* HfSe3 [P21/m]: the RPA on parting layers (on PBEsol's orbitals, with r²SCAN+D4's spacing and relaxation) RPA interlayer binding energy 17.3 meV Å⁻²
* AlGeSe3 [#162]: the RPA on parting layers (on PBEsol's orbitals, with r²SCAN+D4's spacing and relaxation) RPA interlayer binding energy 15.4 meV Å⁻²
* AlSe [P63/mmc]: the RPA on parting layers (on PBEsol's orbitals, with optB86b-vdW's spacing and relaxation) RPA interlayer binding energy 12.3 meV Å⁻²
* PbBi2Se4 [R-3m]: the RPA on parting layers (on PBEsol's orbitals, with r²SCAN+rVV10's spacing and relaxation) RPA interlayer binding energy 16.7 meV Å⁻²
* rucklidgeite (PbBi2Te4): the RPA on parting layers (on PBEsol's orbitals, with r²SCAN+rVV10's spacing and relaxation) RPA interlayer binding energy 16.9 meV Å⁻²
* GaSeCl [#58]: the RPA on parting layers (on PBEsol's orbitals, with r²SCAN+rVV10's spacing and relaxation) RPA interlayer binding energy 11.5 meV Å⁻²
* MgMoTeO6 (magnesium telluromolybdate) [#18]: the RPA on parting layers (on PBEsol's orbitals, with r²SCAN+rVV10's spacing and relaxation) RPA interlayer binding energy 23.8 meV Å⁻²
* BiSnO2Br [#107]: the RPA on parting layers (on PBEsol's orbitals, with r²SCAN+rVV10's spacing and relaxation) RPA interlayer binding energy 23.9 meV Å⁻²
* stibioclaudetite (SbAsO3): the RPA on parting layers (on PBEsol's orbitals, with r²SCAN+rVV10's spacing and relaxation) RPA interlayer binding energy 17.2 meV Å⁻²
* Mg5O4(OH)2 [#164]: the RPA on parting layers (on PBEsol's orbitals, with r²SCAN+rVV10's spacing and relaxation) RPA interlayer binding energy 23.1 meV Å⁻²
* SbSiTe3 [#148]: the RPA on parting layers (on PBEsol's orbitals, with vdW-DF-cx's spacing and relaxation) RPA interlayer binding energy 16.5 meV Å⁻²
* 3R-Lu2CCl2: the RPA on parting layers (on PBEsol's orbitals, with r²SCAN+rVV10's spacing and relaxation) RPA interlayer binding energy 11.2 meV Å⁻²
* BiSbTe2S [R3m]: the RPA on parting layers (on PBEsol's orbitals, with optB86b-vdW's spacing and relaxation) RPA interlayer binding energy 18.9 meV Å⁻²